{"compound": "KTaO₃", "space_group": "Pm3̄m, No. 221", "system": "cubic perovskite structure, in shear on (001) along [110], other stresses relaxed", "method": "r²SCAN", "remark": "this method missed its lab check; in r2SCAN an instability sets in before the peak", "ideal shear strength τ_max (first peak of true stress vs. strain) [GPa]": 39.7, "ratio of ideal shear strength to shear modulus": 0.370}
{"compound": "TaAl₃", "space_group": "I4/mmm, No. 139", "system": "D022 structure, under a constant hydrostatic pressure of 8 GPa, in shear on (001) along [010], other stresses relaxed, stress and strain counted from the hydrostatic state", "method": "RPBE", "remark": "not checked against measurements; in r2SCAN an instability sets in before the peak", "ideal shear strength τ_max (first peak of true stress vs. strain) [GPa]": 20.0, "critical engineering shear strain at the stress peak [%]": 28}
{"compound": "NiAl", "space_group": "Pm3̄m, No. 221", "system": "under a constant hydrostatic tension of 2 GPa, in shear on (110) along [001], other stresses relaxed, stress and strain counted from the hydrostatic state", "method": "RPBE", "remark": "not checked against measurements; in r2SCAN an instability sets in before the peak", "ideal shear strength τ_max (first peak of true stress vs. strain) [GPa]": 13.9, "critical engineering shear strain at the stress peak [%]": 24.5}
{"compound": "RuSi", "space_group": "Pm3̄m, No. 221", "system": "in shear on (110) along [1-11], other stresses relaxed", "method": "r²SCAN", "remark": "this method missed its lab check; in r2SCAN an instability sets in before the peak", "ideal shear strength τ_max (first peak of true stress vs. strain) [GPa]": 19.0, "ratio of ideal shear strength to shear modulus": 0.148}
{"compound": "TiO₂", "space_group": "P4₂/mnm, No. 136", "system": "rutile-type structure, in shear on (001) along [010], other stresses relaxed", "method": "GGA-PBEsol", "remark": "the same calculation in r2SCAN missed its lab check; in r2SCAN an instability sets in before the peak", "ideal shear strength τ_max (first peak of true stress vs. strain) [GPa]": 32.1}
{"compound": "PdSi", "space_group": "Pnma, No. 62", "system": "MnP-type structure, axes b < a < c, in shear on (001) along [010], other stresses relaxed", "method": "GGA-PBEsol", "remark": "the same calculation in r2SCAN missed its lab check; the structure may change to another form before the highest stress; in r2SCAN an instability sets in before the peak", "ideal shear strength τ_max (first peak of true stress vs. strain) [GPa]": 8.78}
{"compound": "BeO", "space_group": "P6₃mc, No. 186", "system": "wurtzite structure, in shear on (10-10) along [-12-10], other stresses relaxed", "method": "RPBE", "remark": "the same calculation in r2SCAN missed its lab check", "ideal shear strength τ_max (first peak of true stress vs. strain) [GPa]": 26.5}
{"compound": "Ti₂AlC", "space_group": "P6₃/mmc, No. 194", "system": "MAX-phase structure, in shear on (10-10) along [-12-10], other stresses relaxed", "method": "GGA-PBEsol", "remark": "the same calculation in r2SCAN missed its lab check", "ideal shear strength τ_max (first peak of true stress vs. strain) [GPa]": 18.6}
{"compound": "AlN", "space_group": "F4̄3m, No. 216", "system": "in shear on (111) along [-1-12], other stresses relaxed", "method": "RPBE", "remark": "the same calculation in r2SCAN missed its lab check; in r2SCAN an instability sets in before the peak", "ideal shear strength τ_max (first peak of true stress vs. strain) [GPa]": 32.7}
{"compound": "CoSi₂", "space_group": "Fm3̄m, No. 225", "system": "fluorite-type structure, in shear on (110) along [1-10], other stresses relaxed", "method": "r²SCAN", "remark": "this method missed its lab check; in r2SCAN an instability sets in before the peak", "ideal shear strength τ_max (first peak of true stress vs. strain) [GPa]": 29.0, "ratio of ideal shear strength to shear modulus": 0.560}
{"compound": "AlSb", "space_group": "F-43m", "system": "in shear on (111) along [-1-12], other stresses relaxed", "method": "GGA-PBEsol", "remark": "the same calculation in r2SCAN missed its lab check", "ideal shear strength τ_max (first peak of true stress vs. strain) [GPa]": 6.29}
{"compound": "HfB₂", "space_group": "P6/mmm, No. 191", "system": "AlB2-type structure, in shear on (0001) along [2-1-10], other stresses relaxed", "method": "r²SCAN", "remark": "this method missed its lab check", "ideal shear strength τ_max (first peak of true stress vs. strain) [GPa]": 44.3, "ratio of ideal shear strength to shear modulus": 0.163}
{"compound": "Ni₃Si", "space_group": "Pm3̄m, No. 221", "system": "L12 structure, in shear on (111) along [11-2], other stresses relaxed", "method": "r²SCAN", "remark": "this method missed its lab check; in r2SCAN an instability sets in before the peak", "ideal shear strength τ_max (first peak of true stress vs. strain) [GPa]": 8.85, "ratio of ideal shear strength to shear modulus": 0.087}